DFT results

1. hydroxylated (001) surface of anatase TiO2 with 4.7 terminal OH groups per nm², Br atom (in Br2HOTi; bonded to Ti; one of 2 alike) of the adsorbed product of the step O-TiBr3* + H2O → O-TiBr2(OH)* + HBr (earlier: TiBr4 binds at O-H and loses Br as HBr), coverage 0.78 per nm²: HSE06 ΔSCF on r2SCAN+rVV10 geometries (remark: its lab check passed, but had no case like this; the real surface's full reconstruction is left out; the product may have lower forms) Br 3d5/2 BE (vs. E_vac of the adsorbate-free surface, one-point calibration to experiment) 74.35 eV
2. bare CoSi2(111), ending in a Si-Co-Si trilayer, Br atom (in Br2Si; bonded to Si; one of 2 alike) of reacted SiBr4 (split into Br2Si (on Co and Si) and 2 × Br (on Co and Si)), coverage 0.91 per nm²: PBEsol ΔSCF on r2SCAN+rVV10 geometries (remark: its lab check passed, but had no case like this; other products may be lower) BE(Br 3d5/2) relative to the Fermi edge with single-line experimental calibration 68.95 eV
3. Si(100)-(2×1):Br with Br–Si–Si–Br dimers, surface Br atom (bonded to Al of the adsorbate; 2.8 Å above the adsorbate-free surface's top heavy atom) beside reacted AlMe2Cl (split into CH3AlBrCl (with Br from the slab, with no bond to the surface) and CH3 (on Si)), coverage 0.85 per nm²: PBEsol ΔSCF on r2SCAN+rVV10 geometries (remark: its lab check passed, but had no case like this; other products may be lower) Br 3d5/2 BE (vs. E_vac of the adsorbate-free surface, one-point calibration to experiment) 74.24 eV
4. bare (111)-oriented copper surface, Br atom (in BrH2Si; bonded to Si, and to Cu of the surface) of reacted SiH2Br2 (split into BrH2Si (on Cu) and Br (on Cu)), coverage 1.14 per nm²: PBEsol ΔSCF on r2SCAN+rVV10 geometries (remark: its lab check passed, but had no case like this; other products may be lower) BE(Br 3d5/2) relative to the Fermi edge with single-line experimental calibration 69.10 eV